Calculated properties

At the r2SCAN level, monoclinic Cu2 Mg1 S2 Se2 Sn1 (P2, monoclinic) (1 + 1 superlattice) shows an atomic volume of 22 Å^3/atom.